Calculated properties

Calculations on ZrIr₂ (No. 65) with LDA yield a ΔHf of -0.82 eV atom⁻¹.
Calculations on K₂MgSiS₄ (No. 121) with r²SCAN+D3(BJ)-ATM+SOC yield a ΔHf of -1.44 eV atom⁻¹.
With LDA, we obtain for MgZn3Zr4Rh4 (I4mm) (remark: doubtful: it includes the strain energy of another functional's geometry) a ΔHf of -0.50 eV atom⁻¹.
With HSE, we obtain for KLiPdF₆ (No. 149) (remark: doubtful: it includes the strain energy of another functional's geometry) a ΔHf of -2.19 eV atom⁻¹.
Calculations on NaAg₂BiCl₆ (No. 146) with TM (remark: doubtful: it includes the strain energy of another functional's geometry) yield a ΔHf of -1.00 eV atom⁻¹.
With r²SCAN, we obtain for Mg₃Zn₂S₃Se₂ (No. 8) a ΔHf of -1.30 eV atom⁻¹.
With HSE, we obtain for TiAu2Cu (P4mm) (remark: doubtful: it includes the strain energy of another functional's geometry) a ΔHf of -0.19 eV atom⁻¹.
With AM05, we obtain for CoNi₃Cu₂ (No. 10) (remark: doubtful: it includes the strain energy of another functional's geometry) a ΔHf of 0.05 eV atom⁻¹.
With PET-OMat-S (machine-learned potential), we obtain for ZrWSi (No. 62) a ΔHf of -0.64 eV atom⁻¹.
With HSE, we obtain for AgHg₂AlS₄ (No. 121) a ΔHf of -0.55 eV atom⁻¹.
Calculations on CaFe₂Si₂N (No. 139) with MS-PBEl yield a ΔHf of -0.53 eV atom⁻¹.
Calculations on scheelite calcium tungsten oxide with MS1 yield a ΔHf of -2.69 eV atom⁻¹. Measurements on it find a formation enthalpy of -2.8 eV/atom (298 K).